First-principles data

Crystal; Symmetry; Case; Method; MLIP adsorption energy E_ads of C at the MLIP-relaxed geometry [eV]; CH3 adsorption energy from relaxation with a machine-learned potential [eV]; ΔE_C* − ΔE_CH3* (ML potential, structure optimized with the same potential) [eV]
Pt2Ga2Sn; P63/mmc; (0001)-oriented surface; learned potential, on a structure that it relaxed and DFT didn't; 4.40; 0.81; 3.59